Relaxed structures from a DFT study of Se on S's site beside a vacancy of S in the same plane in free-standing monolayer 2H-MoS2

They can include metastable forms and reference structures, such as a clean host or a free molecule. Learned potentials proposed many of the starting structures, and made any amorphous part.

A slab (Mo36S70Se, charge -2), relaxed in r2SCAN+rVV10:
107
Lattice="19.0338 0 0 -9.5169 16.4837 0 0 0 19" pbc="T T F"
S -1.577 4.59 7.82
S 3.177 1.826 7.942
S 9.498 1.824 7.945
S 12.65 1.811 7.913
S 15.855 1.821 7.902
S 1.643 4.577 7.864
S 4.781 4.582 7.938
S 11.096 4.582 7.947
S 14.248 4.582 7.88
S -3.172 7.289 7.914
S 3.195 7.345 7.924
S 0.021 7.356 7.862
S -1.592 10.074 7.932
S 1.594 10.089 7.937
S 1.57 15.557 7.948
S 6.343 1.825 7.952
S -0.043 1.871 7.991
S 7.936 4.582 7.958
S 6.361 7.336 7.962
S 9.526 7.333 7.973
S 12.694 7.325 7.96
S -4.759 10.061 7.965
S 4.77 10.091 7.964
S 7.941 10.087 7.984
S 11.108 10.079 7.987
S -6.352 12.824 7.988
S -3.184 12.817 7.967
S -0.009 12.821 7.953
S 3.174 12.827 7.963
S 6.35 12.836 7.981
S 9.518 12.836 7.995
S -7.949 15.588 7.986
S -4.771 15.564 7.973
S -1.6 15.56 7.957
S 4.759 15.57 7.958
S 7.93 15.588 7.984
Mo 0.028 5.487 9.319
Mo 14.244 2.74 9.446
Mo 15.87 5.355 9.411
Mo 3.168 0.015 9.526
Mo 6.34 -0.001 9.516
Mo 12.672 -0.001 9.496
Mo 15.848 0.027 9.513
Mo 19.013 0.027 9.535
Mo 4.759 2.749 9.5
Mo 7.926 2.745 9.508
Mo 11.09 2.74 9.491
Mo 1.612 2.8 9.477
Mo 17.301 2.877 9.45
Mo 3.179 5.506 9.466
Mo 6.349 5.496 9.51
Mo 9.523 5.491 9.516
Mo 12.7 5.481 9.494
Mo -4.739 8.21 9.498
Mo -1.563 8.214 9.453
Mo 1.587 8.241 9.464
Mo 7.939 8.246 9.529
Mo 11.116 8.236 9.529
Mo 4.764 8.25 9.505
Mo -6.333 10.983 9.537
Mo -3.166 10.976 9.511
Mo -0.005 10.981 9.496
Mo 3.168 10.993 9.513
Mo 6.347 11.001 9.532
Mo 9.523 10.998 9.544
Mo -4.759 13.736 9.532
Mo -1.592 13.731 9.515
Mo 1.577 13.734 9.511
Mo 4.752 13.748 9.525
Mo -7.932 13.754 9.546
Mo 7.925 13.757 9.542
Mo -0.011 16.479 9.505
S 12.682 1.837 11.033
S 14.337 4.527 11.037
S 1.518 4.628 10.996
S -3.106 7.189 10.988
S -0.022 7.225 10.976
S 3.158 7.325 11.032
S -1.578 10.024 11.038
S 6.338 1.837 11.064
S 9.513 1.829 11.058
S 3.162 1.864 11.055
S 15.816 1.926 11.053
S 4.741 4.585 11.051
S 7.93 4.575 11.067
S 11.121 4.566 11.057
S 6.34 7.326 11.069
S 9.527 7.318 11.08
S 12.722 7.301 11.064
S -4.73 10.036 11.072
S 1.571 10.05 11.051
S 4.75 10.074 11.071
S 7.931 10.077 11.09
S 11.116 10.066 11.091
S -6.339 12.821 11.093
S -3.167 12.805 11.075
S -0.006 12.805 11.063
S 3.16 12.822 11.072
S 6.334 12.836 11.089
S 9.515 12.837 11.098
S -7.94 15.605 11.092
S -4.761 15.576 11.08
S -1.59 15.565 11.068
S 1.577 15.569 11.06
S 4.744 15.595 11.068
S 7.911 15.606 11.087
Se -0.088 1.995 11.18

A slab (Mo36S70Se, charge +1, net moment 1 μB), relaxed in HSE06:
107
Lattice="18.902 0 0 -9.451 16.3696 0 0 0 19" pbc="T T F"
S 14.175 4.578 7.847
S -3.176 7.263 7.848
S -0.026 1.809 7.908
S 3.135 1.827 7.9
S 6.296 1.824 7.889
S 9.45 1.824 7.884
S 12.607 1.824 7.878
S 15.778 1.805 7.861
S -1.572 4.547 7.89
S 1.578 4.576 7.863
S 4.727 4.557 7.89
S 7.876 4.555 7.892
S 11.025 4.558 7.885
S 0.025 7.259 7.853
S 3.157 7.285 7.893
S 6.303 7.283 7.897
S 9.45 7.283 7.897
S 12.595 7.283 7.893
S -4.734 10.002 7.891
S -1.577 9.993 7.882
S 1.581 10.002 7.889
S 4.73 10.008 7.898
S 7.877 10.009 7.904
S 11.022 10.008 7.901
S -6.308 12.734 7.902
S -3.156 12.73 7.89
S 0 12.729 7.887
S 3.154 12.732 7.895
S 6.303 12.733 7.903
S 9.449 12.734 7.908
S -7.889 15.463 7.912
S -4.738 15.464 7.897
S -1.579 15.461 7.887
S 1.578 15.461 7.885
S 4.734 15.459 7.894
S 7.88 15.459 7.914
Mo 6.297 0.004 9.437
Mo 9.452 0.003 9.431
Mo 12.607 0.006 9.431
Mo 15.749 0.007 9.45
Mo 4.722 2.738 9.438
Mo 7.876 2.733 9.435
Mo 11.032 2.736 9.427
Mo 14.203 2.75 9.403
Mo 17.305 2.744 9.403
Mo 1.553 2.764 9.435
Mo 0.004 5.461 9.39
Mo 3.15 5.466 9.439
Mo 6.301 5.463 9.442
Mo 9.454 5.461 9.44
Mo 12.607 5.459 9.434
Mo 15.747 5.459 9.379
Mo -1.576 8.144 9.404
Mo -4.723 8.18 9.437
Mo 1.572 8.182 9.438
Mo 4.727 8.19 9.446
Mo 7.876 8.188 9.449
Mo 11.026 8.188 9.447
Mo -6.301 10.911 9.448
Mo -3.152 10.904 9.433
Mo 0 10.904 9.431
Mo 3.149 10.912 9.443
Mo -4.728 13.642 9.444
Mo -1.577 13.639 9.434
Mo 1.574 13.642 9.436
Mo 4.725 13.644 9.447
Mo 3.141 0.007 9.451
Mo 6.299 10.916 9.451
Mo 9.451 10.915 9.454
Mo -7.878 13.643 9.457
Mo 7.872 13.64 9.458
Mo 9.444 16.366 9.472
S 3.14 1.842 10.983
S 6.3 1.824 10.983
S 9.457 1.823 10.978
S 12.622 1.838 10.963
S 15.753 1.866 10.965
S 7.878 4.548 10.987
S 11.033 4.546 10.982
S 1.539 4.578 10.967
S 4.724 4.552 10.987
S 14.228 4.553 10.952
S -3.127 7.225 10.953
S -0.025 7.232 10.957
S 3.15 7.283 10.989
S 6.301 7.277 10.995
S 9.452 7.275 10.995
S 12.605 7.274 10.987
S -4.718 9.997 10.987
S -1.576 9.97 10.965
S 1.567 10.001 10.986
S 4.722 10.007 10.996
S 7.874 10.004 11
S 11.029 10.003 10.999
S -6.296 12.73 10.997
S -3.147 12.725 10.983
S -0.003 12.726 10.98
S 3.144 12.734 10.99
S 6.293 12.732 11.002
S 9.45 12.731 11.006
S -7.87 15.459 11.007
S -4.725 15.465 10.99
S -1.574 15.462 10.98
S 1.576 15.467 10.979
S 4.717 15.469 10.991
S 7.861 15.454 11.007
Se -0.041 1.887 11.153

A slab (Mo36S70Se, charge +1, net moment 1 μB), relaxed in rev-vdW-DF2:
107
Lattice="19.0201 0 0 -9.5101 16.4719 0 0 0 19" pbc="T T F"
S -1.581 4.573 7.81
S 14.274 4.599 7.843
S -3.185 7.302 7.844
S 0.015 7.298 7.85
S -0.026 1.83 7.91
S 3.159 1.834 7.903
S 6.336 1.834 7.899
S 9.509 1.834 7.892
S 12.681 1.831 7.878
S 15.877 1.827 7.859
S 1.578 4.595 7.862
S 4.754 4.583 7.9
S 7.925 4.582 7.904
S 11.098 4.585 7.894
S 3.175 7.327 7.897
S 6.343 7.327 7.909
S 9.51 7.327 7.909
S 12.676 7.326 7.897
S -4.762 10.061 7.9
S -1.587 10.061 7.882
S 1.589 10.06 7.897
S 4.759 10.069 7.91
S 7.926 10.07 7.919
S 11.092 10.069 7.914
S -6.348 12.812 7.915
S -3.177 12.81 7.9
S 0 12.809 7.896
S 3.175 12.81 7.906
S 6.344 12.813 7.916
S 9.508 12.813 7.922
S -7.939 15.562 7.924
S -4.766 15.559 7.908
S -1.59 15.557 7.896
S 1.587 15.555 7.894
S 4.766 15.557 7.904
S 7.929 15.557 7.92
Mo -1.605 2.813 9.408
Mo 14.288 2.764 9.417
Mo -3.13 5.467 9.379
Mo -0.041 5.467 9.392
Mo -1.585 8.198 9.418
Mo 3.163 0.009 9.478
Mo 6.337 0.003 9.465
Mo 9.51 0.001 9.458
Mo 12.685 0.007 9.456
Mo 15.851 0.017 9.47
Mo 19.01 0.004 9.494
Mo 7.926 2.747 9.463
Mo 1.566 2.777 9.452
Mo 4.749 2.751 9.464
Mo 11.102 2.75 9.452
Mo 3.16 5.496 9.458
Mo 6.337 5.495 9.471
Mo 9.515 5.492 9.47
Mo 12.698 5.49 9.453
Mo -4.744 8.221 9.455
Mo 1.574 8.224 9.456
Mo 4.751 8.236 9.474
Mo 7.927 8.236 9.481
Mo 11.1 8.235 9.476
Mo -6.337 10.977 9.478
Mo -3.169 10.971 9.458
Mo -0.004 10.97 9.455
Mo 3.168 10.977 9.472
Mo 6.338 10.984 9.484
Mo 9.511 10.982 9.488
Mo -7.928 13.73 9.488
Mo -4.756 13.726 9.473
Mo -1.586 13.724 9.461
Mo 1.583 13.727 9.464
Mo 4.755 13.73 9.476
Mo 7.923 13.73 9.488
S 6.338 1.834 11.03
S 9.519 1.832 11.023
S 3.157 1.853 11.028
S 12.705 1.85 11.006
S 15.863 1.906 10.994
S 1.517 4.601 10.996
S 4.741 4.578 11.03
S 7.927 4.574 11.034
S 11.116 4.572 11.023
S 14.349 4.575 10.98
S -3.125 7.245 10.982
S -0.046 7.251 10.986
S 3.157 7.319 11.029
S 6.336 7.319 11.043
S 9.516 7.316 11.043
S 12.697 7.31 11.027
S -4.739 10.047 11.029
S -1.585 10.028 11.008
S 1.57 10.051 11.026
S 4.747 10.065 11.044
S 7.923 10.065 11.049
S 11.102 10.061 11.048
S -6.334 12.809 11.046
S -3.164 12.802 11.03
S -0.004 12.803 11.026
S 3.163 12.813 11.037
S -4.753 15.562 11.038
S -1.583 15.557 11.027
S 1.587 15.564 11.025
S 4.751 15.575 11.032
S 7.91 15.563 11.049
S 6.332 12.815 11.05
S 9.509 12.813 11.055
S -7.924 15.567 11.051
Se -0.054 1.93 11.19

A slab (Mo36S70Se), relaxed in rev-vdW-DF2:
107
Lattice="19.0201 0 0 -9.5101 16.4719 0 0 0 19" pbc="T T F"
S -1.583 4.576 7.805
S -0.026 1.832 7.918
S 3.163 1.833 7.912
S 6.338 1.834 7.913
S 9.507 1.834 7.908
S 12.677 1.83 7.89
S 15.876 1.828 7.87
S 1.578 4.597 7.87
S 4.755 4.584 7.91
S 7.925 4.583 7.918
S 11.096 4.585 7.906
S 14.273 4.6 7.855
S -3.185 7.304 7.856
S 0.015 7.301 7.859
S 3.175 7.329 7.908
S 6.342 7.327 7.924
S 9.509 7.327 7.924
S 12.675 7.327 7.908
S -4.762 10.063 7.911
S -1.587 10.066 7.894
S 1.589 10.063 7.908
S 4.757 10.07 7.924
S 7.926 10.071 7.932
S 11.092 10.07 7.928
S -6.347 12.813 7.928
S -3.176 12.812 7.914
S 0 12.811 7.91
S 3.173 12.811 7.921
S 6.342 12.813 7.929
S 9.509 12.814 7.935
S -7.938 15.562 7.932
S -4.765 15.559 7.921
S -1.589 15.558 7.912
S 1.585 15.556 7.909
S 4.764 15.557 7.914
S 7.928 15.557 7.929
Mo -1.606 2.825 9.41
Mo 14.287 2.765 9.427
Mo -3.122 5.463 9.385
Mo -0.05 5.464 9.393
Mo -1.586 8.201 9.428
Mo 3.161 0.008 9.49
Mo 6.337 0.003 9.481
Mo 9.511 0.003 9.475
Mo 12.685 0.007 9.47
Mo 15.854 0.017 9.479
Mo 19.007 0.006 9.501
Mo 7.925 2.749 9.48
Mo 1.567 2.777 9.458
Mo 4.75 2.754 9.477
Mo 11.102 2.752 9.467
Mo 3.156 5.5 9.467
Mo 6.336 5.494 9.486
Mo 9.517 5.493 9.485
Mo 12.699 5.493 9.463
Mo -4.745 8.22 9.466
Mo 1.574 8.222 9.466
Mo 4.751 8.238 9.488
Mo 7.925 8.238 9.496
Mo 11.1 8.235 9.489
Mo -6.336 10.977 9.492
Mo -3.17 10.971 9.472
Mo -0.002 10.971 9.47
Mo 3.165 10.978 9.487
Mo 6.338 10.984 9.498
Mo 9.511 10.983 9.501
Mo -7.927 13.732 9.5
Mo -4.757 13.727 9.488
Mo -1.586 13.724 9.478
Mo 1.584 13.727 9.481
Mo 4.754 13.733 9.491
Mo 7.922 13.731 9.499
S 6.336 1.836 11.045
S 9.519 1.835 11.04
S 3.153 1.855 11.036
S 12.707 1.852 11.018
S 15.866 1.911 11.004
S 1.51 4.6 11.006
S 4.735 4.581 11.045
S 11.12 4.576 11.04
S 14.353 4.575 10.993
S -3.123 7.242 10.994
S -0.05 7.248 10.997
S 3.154 7.319 11.044
S 12.699 7.311 11.043
S -4.74 10.044 11.045
S -1.585 10.026 11.019
S 1.569 10.047 11.043
S -3.166 12.801 11.046
S -0.003 12.802 11.043
S -1.584 15.558 11.044
S 1.589 15.565 11.042
S 4.756 15.579 11.048
S 7.927 4.576 11.051
S 6.334 7.32 11.058
S 9.516 7.317 11.059
S 4.746 10.065 11.06
S 7.923 10.066 11.067
S 11.102 10.062 11.063
S -6.335 12.809 11.061
S 3.164 12.813 11.053
S 6.333 12.817 11.065
S 9.509 12.816 11.069
S -7.929 15.57 11.065
S -4.757 15.563 11.052
S 7.91 15.567 11.063
Se -0.055 1.934 11.195

A slab (Mo81S160Se), relaxed in r2SCAN+rVV10:
242
Lattice="28.5506 0 0 -14.2753 24.7256 0 0 0 19" pbc="T T F"
S -1.584 4.579 7.819
S -0.026 1.834 7.932
S 3.165 1.834 7.929
S 6.342 1.834 7.938
S 9.515 1.834 7.945
S 12.689 1.834 7.946
S 15.861 1.834 7.942
S 19.033 1.834 7.93
S 22.205 1.832 7.907
S 25.405 1.831 7.883
S 1.578 4.599 7.883
S 4.755 4.585 7.928
S 7.928 4.582 7.943
S 11.102 4.581 7.948
S 14.277 4.582 7.947
S 17.451 4.583 7.941
S 20.624 4.587 7.923
S 23.802 4.602 7.868
S -3.185 7.308 7.87
S 0.013 7.304 7.873
S 3.175 7.332 7.923
S 6.344 7.329 7.941
S 9.517 7.328 7.949
S 15.863 7.328 7.949
S 19.035 7.329 7.942
S 22.205 7.329 7.924
S -4.761 10.067 7.928
S -1.587 10.071 7.912
S 1.587 10.067 7.927
S 4.759 10.075 7.941
S 7.931 10.075 7.95
S 20.62 10.073 7.944
S -6.345 12.817 7.946
S -3.174 12.818 7.936
S 0 12.818 7.935
S 3.172 12.817 7.944
S 6.345 12.821 7.95
S -4.761 15.566 7.947
S -1.587 15.567 7.943
S 1.586 15.566 7.945
S 4.759 15.567 7.949
S -3.174 18.315 7.947
S -0.001 18.314 7.946
S 3.173 18.314 7.947
S 6.346 18.316 7.949
S -4.762 21.063 7.948
S -1.588 21.062 7.946
S 1.586 21.062 7.945
S 4.76 21.062 7.943
S 7.935 21.065 7.945
S 11.105 21.064 7.949
S -12.702 23.817 7.949
S -9.526 23.813 7.946
S -6.349 23.811 7.946
S -3.174 23.811 7.946
S -0.001 23.811 7.944
S 3.172 23.81 7.939
S 6.346 23.809 7.932
S 9.527 23.812 7.931
S 12.692 23.811 7.944
S 12.69 7.328 7.951
S 11.103 10.075 7.953
S 14.276 10.075 7.954
S 17.449 10.074 7.951
S 9.517 12.822 7.954
S 12.69 12.822 7.956
S 15.862 12.821 7.955
S 19.034 12.82 7.952
S -7.932 15.567 7.952
S 7.931 15.569 7.953
S 11.104 15.57 7.955
S 14.275 15.57 7.957
S 17.447 15.569 7.956
S -9.52 18.317 7.954
S -6.348 18.315 7.951
S 9.518 18.317 7.952
S 12.69 18.318 7.956
S 15.86 18.318 7.956
S -11.109 21.067 7.954
S -7.936 21.065 7.951
S 14.274 21.066 7.954
Mo -1.607 2.829 9.411
Mo 23.817 2.767 9.43
Mo -3.122 5.465 9.386
Mo -0.051 5.467 9.394
Mo -1.587 8.203 9.432
Mo 3.16 0.011 9.497
Mo 6.338 0.005 9.497
Mo 9.514 0.002 9.501
Mo 12.689 0.001 9.501
Mo 15.864 0.002 9.497
Mo 19.039 0.005 9.488
Mo 22.215 0.01 9.477
Mo 25.385 0.02 9.482
Mo 28.535 0.008 9.505
Mo 11.101 2.749 9.502
Mo 14.277 2.749 9.5
Mo 17.454 2.75 9.493
Mo 1.567 2.78 9.461
Mo 4.749 2.756 9.485
Mo 7.925 2.75 9.497
Mo 20.631 2.754 9.474
Mo 3.155 5.503 9.471
Mo 6.335 5.497 9.494
Mo 9.513 5.496 9.502
Mo 12.69 5.495 9.504
Mo 15.867 5.495 9.502
Mo 19.046 5.495 9.492
Mo 22.229 5.496 9.467
Mo -4.746 8.222 9.469
Mo 1.574 8.224 9.47
Mo 4.752 8.241 9.492
Mo 7.927 8.242 9.503
Mo 11.102 8.242 9.507
Mo 14.277 8.242 9.507
Mo 17.453 8.24 9.504
Mo 20.628 8.238 9.493
Mo -6.337 10.979 9.496
Mo -3.17 10.974 9.48
Mo -0.003 10.975 9.479
Mo 3.165 10.98 9.494
Mo 6.341 10.988 9.503
Mo 9.515 10.989 9.508
Mo 12.69 10.989 9.51
Mo 15.864 10.989 9.51
Mo 19.038 10.986 9.505
Mo -7.928 13.732 9.506
Mo -4.756 13.73 9.498
Mo -1.587 13.729 9.492
Mo 1.583 13.73 9.496
Mo 4.755 13.733 9.503
Mo 7.929 13.737 9.508
Mo 11.102 13.737 9.511
Mo 14.276 13.737 9.512
Mo 17.449 13.736 9.51
Mo -9.517 16.484 9.51
Mo -6.344 16.482 9.505
Mo -3.173 16.48 9.501
Mo -0.001 16.48 9.5
Mo 3.171 16.482 9.502
Mo 6.344 16.484 9.506
Mo 9.516 16.486 9.509
Mo 12.689 16.486 9.512
Mo 15.861 16.486 9.512
Mo -11.105 19.235 9.51
Mo -7.933 19.233 9.507
Mo -4.76 19.231 9.504
Mo -1.587 19.23 9.502
Mo 1.586 19.231 9.501
Mo 4.759 19.233 9.502
Mo 7.932 19.236 9.504
Mo 11.102 19.236 9.508
Mo 14.274 19.236 9.512
Mo -12.694 21.988 9.509
Mo -9.522 21.985 9.505
Mo -6.348 21.981 9.503
Mo -3.174 21.979 9.502
Mo 0 21.979 9.5
Mo 3.174 21.981 9.497
Mo 6.348 21.984 9.495
Mo 9.519 21.99 9.498
Mo 12.686 21.985 9.505
S 6.331 1.84 11.047
S 19.051 1.838 11.039
S 3.151 1.859 11.031
S 22.238 1.856 11.012
S 25.397 1.916 10.995
S 1.507 4.602 10.997
S 4.732 4.585 11.039
S 20.651 4.579 11.034
S 23.885 4.578 10.984
S -3.123 7.243 10.985
S -0.051 7.248 10.988
S 3.153 7.321 11.037
S 22.228 7.313 11.035
S -4.741 10.045 11.039
S -1.586 10.027 11.014
S 1.569 10.047 11.038
S -3.168 12.803 11.045
S -0.004 12.803 11.044
S 3.18 23.816 11.049
S 6.355 23.824 11.041
S 9.522 23.837 11.042
S 9.511 1.835 11.055
S 12.69 1.833 11.056
S 15.869 1.834 11.052
S 7.92 4.581 11.053
S 11.1 4.579 11.058
S 14.28 4.579 11.057
S 17.461 4.578 11.051
S 6.334 7.324 11.052
S 9.512 7.325 11.06
S 12.69 7.325 11.062
S 15.867 7.324 11.06
S 19.047 7.321 11.053
S 4.748 10.068 11.053
S 7.925 10.072 11.06
S 11.101 10.072 11.064
S 14.277 10.072 11.065
S 17.454 10.07 11.062
S 20.631 10.065 11.055
S -6.337 12.809 11.056
S 3.165 12.81 11.053
S 6.34 12.818 11.061
S 9.514 12.82 11.065
S 12.689 12.821 11.066
S 15.864 12.82 11.066
S 19.039 12.817 11.063
S -7.928 15.565 11.062
S -4.756 15.561 11.057
S -1.586 15.559 11.053
S 1.583 15.561 11.055
S 4.755 15.566 11.059
S 7.928 15.569 11.063
S 11.101 15.57 11.066
S 14.275 15.57 11.067
S 17.449 15.568 11.066
S -9.517 18.318 11.064
S -6.345 18.315 11.061
S -3.172 18.313 11.057
S 0 18.313 11.056
S 3.172 18.315 11.057
S 6.344 18.319 11.059
S 9.515 18.32 11.063
S 12.687 18.32 11.066
S 15.861 18.319 11.067
S -11.107 21.071 11.063
S -7.934 21.068 11.061
S -4.76 21.065 11.058
S -1.586 21.063 11.056
S 1.588 21.065 11.055
S 4.762 21.069 11.053
S 7.932 21.074 11.055
S 11.098 21.073 11.06
S 14.271 21.072 11.064
S -12.698 23.829 11.059
S -9.526 23.823 11.054
S -6.351 23.816 11.055
S -3.174 23.812 11.056
S 0.003 23.812 11.054
S 12.674 23.824 11.055
Se -0.057 1.938 11.181

A slab (Mo36S70Se, charge -1, net moment 1 μB), relaxed in rev-vdW-DF2:
107
Lattice="19.0201 0 0 -9.5101 16.4719 0 0 0 19" pbc="T T F"
S -1.575 4.584 7.804
S 0.014 7.338 7.845
S -0.03 1.846 7.943
S 3.167 1.828 7.921
S 6.339 1.828 7.923
S 9.501 1.828 7.915
S 12.661 1.821 7.891
S 15.864 1.825 7.876
S 1.615 4.578 7.851
S 4.769 4.578 7.911
S 7.929 4.58 7.926
S 11.093 4.581 7.914
S 14.256 4.59 7.854
S -3.177 7.301 7.874
S 3.183 7.333 7.902
S 6.35 7.328 7.929
S 9.515 7.327 7.936
S 12.68 7.325 7.922
S -4.758 10.061 7.928
S -1.589 10.068 7.906
S 1.59 10.076 7.91
S 4.762 10.078 7.931
S 7.932 10.075 7.946
S 11.097 10.072 7.946
S -6.346 12.814 7.949
S -3.178 12.812 7.931
S -0.004 12.813 7.922
S 3.174 12.817 7.93
S 6.345 12.82 7.943
S -4.765 15.556 7.938
S -1.593 15.554 7.925
S 1.578 15.552 7.918
S 4.761 15.559 7.924
S 7.928 15.566 7.946
S 9.511 12.821 7.954
S -7.939 15.568 7.95
Mo 0.003 5.482 9.349
Mo 14.264 2.754 9.431
Mo 17.363 2.845 9.424
Mo 15.875 5.413 9.389
Mo -1.578 8.207 9.438
Mo 3.165 0.01 9.506
Mo 6.337 0.002 9.496
Mo 9.507 0 9.486
Mo 12.676 0.004 9.478
Mo 15.847 0.023 9.49
Mo 19.005 0.016 9.515
Mo 7.924 2.746 9.489
Mo 11.093 2.746 9.473
Mo 1.583 2.783 9.466
Mo 4.754 2.751 9.484
Mo 3.169 5.499 9.457
Mo 6.342 5.493 9.491
Mo 9.517 5.49 9.494
Mo 12.696 5.484 9.471
Mo -4.74 8.214 9.477
Mo 1.58 8.231 9.456
Mo 4.756 8.241 9.488
Mo 7.93 8.239 9.505
Mo 11.104 8.232 9.503
Mo -6.332 10.976 9.51
Mo -3.167 10.972 9.489
Mo -0.002 10.975 9.479
Mo 3.166 10.983 9.493
Mo 6.34 10.988 9.508
Mo 9.514 10.986 9.517
Mo -7.926 13.738 9.52
Mo -4.755 13.727 9.508
Mo -1.587 13.724 9.493
Mo 1.581 13.727 9.491
Mo 4.753 13.737 9.502
Mo 7.921 13.738 9.515
S 9.515 1.833 11.05
S 12.693 1.845 11.025
S 3.157 1.859 11.048
S 15.839 1.92 11.027
S 1.52 4.614 11.001
S 4.737 4.584 11.046
S 11.118 4.569 11.048
S 14.341 4.551 11.014
S -3.117 7.213 10.993
S -0.031 7.24 10.988
S 3.154 7.318 11.034
S -1.581 10.024 11.032
S 1.572 10.045 11.046
S 6.336 1.837 11.057
S 7.927 4.574 11.058
S 6.335 7.32 11.062
S 9.518 7.315 11.069
S 12.706 7.302 11.053
S -4.733 10.037 11.061
S 4.747 10.065 11.064
S 7.924 10.067 11.077
S 11.105 10.06 11.078
S -6.334 12.81 11.079
S -3.164 12.8 11.064
S -0.002 12.8 11.055
S 3.163 12.814 11.062
S 6.332 12.821 11.076
S 9.508 12.821 11.085
S -7.93 15.581 11.081
S -4.755 15.564 11.07
S -1.584 15.557 11.058
S 1.585 15.563 11.052
S 4.75 15.583 11.058
S 7.907 15.58 11.076
Se -0.072 1.959 11.196
